DFT results

r2SCAN, from the Fermi surface run on B2 ScAl in Pm3̄m finished: mean plasma energy ħω_p = 3.67 eV